| formula | case | theory | remark | result |
|---|---|---|---|---|
| a free-standing (001) film of 4 cation layers cut from polar orthorhombic (Pca21) ZrO2 | polar axis c, with 2 H2O taken up on each face and 1 × (H⁺ taken off on the positive face and H⁺ added on the negative face) per 27 Å² cell | HSE06 on r2SCAN+rVV10 geometries | not checked against measurements | surface formation energy (mean of both faces, relative to the crystal and free H2O at 0 K) -0.1 J/m2; relative energy (references: bulk monoclinic P21/c and free H2O, 0 K) 17.4 meV per cation; parent-crystal ΔE vs. bulk monoclinic (P21/c) 62.7 meV per cation |
| a free-standing (100) film of 4 cation layers cut from polar orthorhombic (Pca21) HfO2 | polar axis c, bare | PBEsol on r2SCAN+rVV10 geometries | not checked against measurements | surface formation energy (mean of both faces) 1.6 J/m2; relative energy ΔE referenced to monoclinic P21/c bulk 689.2 meV per cation; parent-crystal ΔE vs. bulk monoclinic (P21/c) 60.0 meV per cation; vacuum-level difference ΔE_vac between the two sides (absolute value) 0.00 eV |
| a free-standing (111) film of 6 cation layers cut from polar orthorhombic (Pca21) Hf0.5Zr0.5O2 | polar axis c, Hf and Zr in alternate planes, with 1 × (OH⁻ added on the positive face and H⁺ added on the negative face) per 45 Å² cell | r2SCAN on r2SCAN+rVV10 geometries | not checked against measurements | surface formation energy (mean of both faces, relative to the crystal and free H2O at 0 K) 1.0 J/m2; relative energy (references: bulk monoclinic P21/c and free H2O, 0 K) 293.5 meV per cation; parent-crystal ΔE vs. bulk monoclinic (P21/c) 54.6 meV per cation; reaction energy relative to the bare film per pair of charges added to the surfaces, with uptake of H2O (negative if favorable) -2.443 eV |